At the r2SCAN meta-GGA level, wolframite-type scandium tantalate shows a mass per unit volume of 6.89 g/cc, an energy relative to the most stable decomposition products of -72 meV per atom and a crystal binding energy relative to isolated atoms of 7.35 eV per atom.

At the r2SCAN meta-GGA level, CrVO4-type indium vanadate shows a mass per unit volume of 4.69 g/cc, an energy relative to the most stable decomposition products of -44 meV per atom and a crystal binding energy relative to isolated atoms of 5.33 eV per atom. As measured, InVO4 (phase not stated) has a density of 4.61 g/cm³ (crystalline phase).

At the r2SCAN meta-GGA level, ordered Mg0.25Cd0.25Zn0.5S in I-42m, tetragonal shows a mass per unit volume of 3.80 g/cc, an energy relative to the most stable decomposition products of 23 meV per atom and a crystal binding energy relative to isolated atoms of 3.27 eV per atom.

At the r2SCAN meta-GGA level, zirconium titanium sulfide (ZrTi2S) in Cmc21, orthorhombic shows a mass per unit volume of 5.44 g/cc, a crystal binding energy relative to isolated atoms of 5.32 eV per atom and a DOS at E_F of 0.692 per eV per atom.

At the r2SCAN meta-GGA level, sodium orthoantimonate in P2/c, monoclinic shows a mass per unit volume of 4.37 g/cc, an energy relative to the most stable decomposition products of -96 meV per atom and a crystal binding energy relative to isolated atoms of 3.96 eV per atom.

At the r2SCAN+rVV10 level, rhombohedral germanium selenide in R3m, rhombohedral shows a mass per unit volume of 5.49 g/cc, an energy relative to the most stable decomposition products of 54 meV per atom and a crystal binding energy relative to isolated atoms of 3.57 eV per atom. Measurements on GeSe (Pnma) find a cohesive energy of 642 kJ/mol (heats of formation). Measurements on GeSe (orthorhombic, Pnma) find a density of 5.6 g/cm³ (298 K).

At the r2SCAN+rVV10 level, vacancy-ordered double perovskite cesium hexachlorostannate shows a mass per unit volume of 3.65 g/cc, an energy relative to the most stable decomposition products of -95 meV per atom and a crystal binding energy relative to isolated atoms of 3.32 eV per atom.

At the r2SCAN meta-GGA level, Lu3C2Bi in P63/mmc shows a mass per unit volume of 10.86 g/cc, an energy relative to the most stable decomposition products of 21 meV per atom, a crystal binding energy relative to isolated atoms of 5.70 eV per atom and a DOS at E_F of 0.63 per eV per atom.